DFT results

r²SCAN+rVV10 predicts that the tetragonal (P42/nmc) phase of Hf₀.₅Zr₀.₅O₂ doped with Gd on 6.25% of cation sites, with 1.56% of the O sites vacant for charge compensation (clamped to the polar phase's (111) plane at +2% biaxial strain, in its own lowest orientation, one quasi-random Hf15Zr15Gd2O63 cell) (remark: not checked against measurements; the tetragonal cell is distorted, and is tetragonal only on average) has a min(apc, bpc, cpc) of 5.121 Å, an intermediate axis length of the pseudocubic unit cell of 5.145 Å and a longest pseudocubic lattice parameter of 5.227 Å.
optB88-vdW//r²SCAN+rVV10 gives the reaction Mo(cht)(CO)3 → Mo(cht)(CO)2* + CO* (Mo(cht)(CO)3 = tricarbonyl(cycloheptatriene)molybdenum) at a full inhibitor layer of 3-hexyne (bound by hexyne → C6H9* + ½ H2; 3.4 per nm²) on clean W(110) (1.48 nm² cell) (remark: not checked against measurements; a product has no bond to the surface, and might desorb) a final-state energy with products adsorbed, relative to reactants at infinite separation of 0.97 eV.